Calculated properties

Crystal; Symmetry; Case; Functional; Remark; Result
HfCoAs (hafnium cobalt arsenide); Pnma; -; r2SCAN; -; "nearest neighbours (Co–As) 2.37 Å; nearest neighbours (Hf–As) 2.70 Å"
α-strontium metatantalate; -; at 600 K; r2SCAN; -; "lattice thermal conductivity (a) 2.1 W/(m K); lattice thermal conductivity (b) 4.4 W/(m K); lattice thermal conductivity (c) 2.1 W/(m K)"
half-Heusler BiRhTi; -; -; r2SCAN; -; "band gap's slope at 300 K (by thermal expansion) -0.02 meV/K; band gap's zero point shift (by thermal expansion) -2 meV; band gap's shift at 300 K (by thermal expansion) -6 meV"
BaPdAs2 (barium palladium arsenide); Cmcm; -; r2SCAN; has imaginary modes; "most imaginary phonon frequency -11 cm-1; highest phonon frequency 193 cm-1"
Sr6MnInB6O18; P-1; at 300 K; r2SCAN+U; -; "frequency below which heat is carried (50%) 58 cm-1; frequency below which heat is carried (90%) 137 cm-1"
TaW intermetallic; Imma; -; r2SCAN; without LO-TO splitting; highest zone-center phonon frequency 202 cm⁻¹
Ca4Sb2Te; I-42d; -; r2SCAN+rVV10; -; "rms displacement along one axis at 298 K (Ca) 0.109 Å; rms displacement along one axis at 298 K (Sb) 0.095 Å; rms displacement along one axis at 298 K (Te) 0.102 Å"
Ca3YAs3 (calcium yttrium arsenide); P213; at 300 K; r2SCAN; -; "median free path (heat carriers) 14 nm; median speed (heat carriers) 2.4 km/s; median lifetime (heat carriers) 6.1 ps"